compound	case	method	remark	result
reaction MoH(Cp)* → MoH* + (Cp)* on Mo(110)	-	optB88-vdW//rev-vdW-DF2	this method puts whole depositions too far uphill	reaction energy (each species adsorbed separately) 0.17 eV
amorphous SiO2 with 4.1 OH per nm²	reaction O-[C6H15Si]* + Ru(EtCp)2 → O-Ru(EtCp)* + [C6H15Si]EtCp (Ru(EtCp)2 = bis(ethylcyclopentadienyl)ruthenium) at a full inhibitor layer of butyl(dimethylamino)dimethylsilane (bound by SiMe2(nBu)(NMe2) + H* → SiC6H15* + C2H7N; 2.1 per nm²), less one molecule per cell,, 1.45 nm² cell	rev-vdW-DF2//r2SCAN+rVV10	not checked against measurements; one patch of a glass that a learned potential made; the slab has a lower form	reaction energy (from the separated reactants to the adsorbed products) 2.33 eV; reaction energy (from the separated reactants to the separated products) 3.36 eV
dissociation step *SiH(CH3)3 → *SiH(CH3)2 + *CH3 on the (0001) facet of Ru	-	rev-vdW-DF2	not checked against measurements	reaction energy (each species adsorbed separately) -1.88 eV
the reaction Rh(EtCp)(cod)* → Rh(cyclo[CH2CH2CHCHCH2CHCHCH])(EtCp)* + H* on Rh(211)	cod: 1,5-cyclooctadiene	rev-vdW-DF2	this method puts whole depositions too far uphill	reaction energy (each species adsorbed separately) -1.03 eV
the reaction Ir(CH2CHCH2)2* + H* → Ir(CH2CHCH2)* + CH3CHCH2* on Ir(211)	-	r2SCAN+rVV10//rev-vdW-DF2	this method puts whole depositions too far uphill	reaction energy (each species adsorbed separately) 0.20 eV
β-Si3N4(0001) slab capped with 6.0 NH2/nm² and 6.0 NH/nm²	etch step (*N)2(*NH)SiCl + H2O(g) → (*N)2SiCl(OH)···*NH2 (H2O adding across the Si-N back bond (to *NH)), in-plane cell area of 1.50 nm²	r2SCAN+rVV10	not checked against measurements; other bonds change too; the product isn't quite the equation's	reaction energy (from the separated reactants to the product) -1.12 eV
CH2CHC(ads) → CHCHC(ads) + H(ads) on C54-TiSi2(131) (Si/Ti termination, a < b < c)	-	RPBE//rev-vdW-DF2	not checked against measurements	reaction energy (each species adsorbed separately) 0.41 eV
I-covered W(110) (3.5 I atoms per nm² on the terrace)	etch step *WI + *I → WI2(g) (the W is an adatom, and takes I from the terrace), cell area 1.13 nm²	RPBE//r2SCAN+rVV10	not checked against measurements; another form of the site takes a further ligand with no barrier	reaction energy (to the adsorbed products, before desorption) -0.14 eV; reaction energy (to the adsorbed product in its lowest form found) -0.31 eV
amorphous HfO2 with 6.7 OH per nm²	reaction O-[C3H9Si]* + HfI4 → O-HfI3* + [C3H9Si]I at a full inhibitor layer of (dimethylamino)trimethylsilane (bound by SiMe3(NMe2) + H* → SiC3H9* + C2H7N; 2.5 per nm²), 1.19 nm² cell	HSE06-D3(BJ)//r2SCAN+rVV10	not checked against measurements; one patch of a glass that a learned potential made	reaction energy (from the separated reactants to the separated products) -0.52 eV
RhH(PF3)2* → RhH(PF3)* + PF3* on Al/Rh-terminated RhAl(110)	-	optB88-vdW//rev-vdW-DF2	this method puts whole depositions too far uphill	reaction energy (each species adsorbed separately) -0.42 eV
the reaction CH3NH2* → CH2NH2* + H* on Mo/N-terminated β-Mo2N(001)	-	r2SCAN+rVV10//rev-vdW-DF2	not checked against measurements; the program warned about an electronic state	reaction energy (each species adsorbed separately) -0.10 eV